Calculated properties

crystal; case; functional; remark; result
clean copper (111) surface; "pentakis(dimethylamido)tantalum adsorbed on a full inhibitor layer of acetic acid (bound by AcOH → C2H3O2* + ½ H2; 6.7 per nm²), less one molecule per cell,, 1.48 nm² cell"; rev-vdW-DF2//r2SCAN+rVV10; not checked against measurements; molecular adsorption energy (negative if bound) -0.65 eV
two-atom system of uncharged S and Rh in free space; lowest electronic state found, classical scattering by the repulsive part of the potential, by centre-of-mass energy; scalar-relativistic MP2; not checked against measurements; "elastic momentum-transfer cross section Q_m at 100 eV 3.60 Å²; elastic momentum-transfer cross section Q_m at 300 eV 2.32 Å²; elastic momentum-transfer cross section Q_m at 1000 eV 1.22 Å²; elastic momentum-transfer cross section Q_m at 3000 eV 0.589 Å²"
the first transition state in the aqueous cleavage of the Si-N bond of Si(OH)3-N(SiH3)2 (a cluster model of silicon nitride) by HF with HCl; "3 further explicit waters, etchant at 1 mol/L, its parts already together, associative path; at this point: Si-F forms and H transfer"; B3LYP-D4/C-PCM; -; "Si–N distance to the leaving group 1.879 Å; imaginary frequency magnitude 190 1/cm; forming Si–F bond distance 2.370 Å; angle θ between the incipient bond and the bond to the leaving group (LG) 172 degrees"
L12 YPd3; r2SCAN structure; r2SCAN + Boltzmann transport with a constant relaxation time; this method missed its lab check on Hall coefficients for a constant mean free path; low-field Hall coefficient R_0 at T = 295 K 0.831 ×10⁻¹⁰ m³/C